Computed values

With r2SCAN, we obtain for orthorhombic Y$_{2}$In$_{3}$Ga$_{3}$ (Pmmm, orthorhombic) a field gradient Vzz (Y) of -1.28 ×10²¹ V/m² and a field gradient's asymmetry (Y) of 0.80.
Calculations on trigonal Ti$_{2}$Ta$_{6}$W (P$\bar{3}$m1, trigonal) with r2SCAN yield a field gradient Vzz (Ti) of -1.01 ×10²¹ V/m², a field gradient's asymmetry (Ti) of 0.00, a quadrupole coupling size (Ti) of 6.02 MHz, a highest NQR line (Ti) of 1.29 MHz, a field gradient Vzz (W) of -2.34 ×10²¹ V/m² and a field gradient's asymmetry (W) of 0.00.
Calculations on monoclinic Ti$_{3}$NSe$_{3}$ (P2$_{1}$/m, monoclinic) with r2SCAN yield a field gradient Vzz (N) of -1.02 ×10²¹ V/m², a field gradient's asymmetry (N) of 0.44, a quadrupole coupling size (N) of 0.505 MHz and a highest NQR line (N) of 0.434 MHz.
With r2SCAN, we obtain for Y5Co2 (C2/c) a field gradient Vzz (Co) of 4.16 ×10²¹ V/m², a field gradient's asymmetry (Co) of 0.99, a quadrupole coupling size (Co) of 42.3 MHz and a highest NQR line (Co) of 8.09 MHz.
With r2SCAN, we obtain for FePd14Al (P4/mmm) a field gradient Vzz (Fe) of -2.17 ×10²¹ V/m², a field gradient's asymmetry (Fe) of 0.00, a field gradient Vzz (Al) of -0.40 ×10²¹ V/m², a field gradient's asymmetry (Al) of 0.00, a quadrupole coupling size (Al) of 1.43 MHz and a highest NQR line (Al) of 0.430 MHz.
Calculations on rhombohedral Cs$_{2}$TlInI$_{6}$ (R$\bar{3}$, rhombohedral) with r²SCAN+rVV10 yield a field gradient Vzz (Cs) of 2.01 ×10²¹ V/m², a field gradient's asymmetry (Cs) of 0.00, a quadrupole coupling size (Cs) of 0.167 MHz, a highest NQR line (Cs) of 0.036 MHz, a field gradient Vzz (Tl) of 4.50 ×10²¹ V/m² and a field gradient's asymmetry (Tl) of 0.00.
Calculations on rhombohedral Mg$_{2}$Mn$_{3}$O$_{8}$ (R3m, rhombohedral) with r²SCAN+U yield a field gradient Vzz (Mn) of 6.25 ×10²¹ V/m², a field gradient's asymmetry (Mn) of 0.23, a quadrupole coupling size (Mn) of 49.8 MHz and a highest NQR line (Mn) of 14.8 MHz.
Calculations on K3Hg4F12 (Im-3) with r2SCAN yield a field gradient Vzz (K) of -2.12 ×10²¹ V/m², a field gradient's asymmetry (K) of 0.62, a quadrupole coupling size (K) of 3.09 MHz, a highest NQR line (K) of 1.64 MHz, a field gradient Vzz (F) of 14.3 ×10²¹ V/m² and a field gradient's asymmetry (F) of 0.06.
With r2SCAN, we obtain for hexagonal MgAl$_{2}$ (P6$_{3}$/mmc, hexagonal) a field gradient Vzz (Mg) of -0.18 ×10²¹ V/m², a field gradient's asymmetry (Mg) of 0.00, a quadrupole coupling size (Mg) of 0.844 MHz and a highest NQR line (Mg) of 0.253 MHz.
Calculations on tetragonal Rb$_{3}$BeCl$_{5}$ (I4/mcm, tetragonal) with r²SCAN+rVV10 yield a field gradient Vzz (Be) of -0.014 ×10²¹ V/m², a field gradient's asymmetry (Be) of 0.00, a quadrupole coupling size (Be) of 0.018 MHz and a highest NQR line (Be) of 0.009 MHz.
With r²SCAN+rVV10, we obtain for Tl3Ac2BiS6 (C2/m) a field gradient Vzz (Bi) of -5.45 ×10²¹ V/m², a field gradient's asymmetry (Bi) of 0.77, a quadrupole coupling size (Bi) of 55.6 MHz, a highest NQR line (Bi) of 8.81 MHz, a field gradient Vzz (Ac) of 15.1 ×10²¹ V/m² and a field gradient's asymmetry (Ac) of 0.14.
With r2SCAN, we obtain for tetragonal U$_{2}$Pd$_{2}$In (P4/mbm, tetragonal) a field gradient Vzz (Pd) of 10.2 ×10²¹ V/m², a field gradient's asymmetry (Pd) of 0.92, a quadrupole coupling size (Pd) of 163 MHz, a highest NQR line (Pd) of 43.8 MHz, a field gradient Vzz (In) of 4.50 ×10²¹ V/m² and a field gradient's asymmetry (In) of 0.00.